At the hybrid DFT (HSE06) level, ZnHg4S2Se3 in Imm2 (on the lattice of CdHg4S2Se3) shows a theoretical band gap of 0.29 eV. According to DFT (PBEsol), CaRuC in P4/nmm has an elastic constant C33 of 65.20 GPa, an elastic constant C44 of 16.27 GPa, a Poisson's ratio (Hill average) of 0.216, a longitudinal speed of sound in a polycrystal of 4.884 km/s, a transverse speed of sound in a polycrystal of 2.938 km/s and an elastic Debye temperature of 365.7 K. At the hybrid DFT (HSE06) level, Y2Pd3ZnSi4 in P-4m2 (under biaxial strain of +1% in the (001) plane) shows a theoretical band gap of 0.00 eV. At the DFT (r2SCAN) level, Rb2Ga2PbSn in P4mm shows a formation energy of -0.22 eV/atom.